First-principles data

formula	symmetry	system	functional	remark	configurational energy relative to the ordered P-3m1 structure containing 33% unlike pairs [meV/atom]
trigonal SrY₂S₃	#164	P3m1 ordering, 17% unlike pairs	hybrid DFT (HSE06)	doubtful: it includes the strain energy of another functional's geometry	3.840
trigonal Y₃As₂Bi	#164	P3m1 ordering, 33% unlike pairs	LAK	doubtful: it includes the strain energy of another functional's geometry	-0.525
trigonal Sr₂YO₃	#164	P3m1 ordering, 17% unlike pairs	hybrid DFT (HSE06)	doubtful: it includes the strain energy of another functional's geometry	2.959
trigonal In₃AsSb₂	#164	P3m1 ordering, 33% unlike pairs	MACE-MPA-0 (machine-learned potential)	doubtful: a label or description may not fit the structure that was computed	0.241
trigonal Ba₃OS₂	#164	P3m1 ordering, 33% unlike pairs	r2SCAN0	doubtful: it includes the strain energy of another functional's geometry	0.001
Sr2MgTe3	P-3m1	P3m1 order with 33% unlike pairs	hybrid DFT (HSE06)	-	0.000